{"compound": "clean Mo(110)", "system": "surface Mo atom (bonded to H and 10 Mo, and to Si of the adsorbate; 0.1 Å above the adsorbate-free surface's top heavy atom) beside reacted SiH2Cl2 (split into SiH2 (on Mo) and 2 × Cl (on Mo)), adsorbate coverage of 0.89 per nm²", "method": "r2SCAN+rVV10", "remark": "other products may be lower", "molybdenum–hydrogen bond length [angstrom]": 1.83, "min. Mo-Mo bond distance [angstrom]": 2.67, "d_max(Mo–Mo) [angstrom]": 3.19, "surface–adsorbate Mo–Si bond length [angstrom]": 2.53}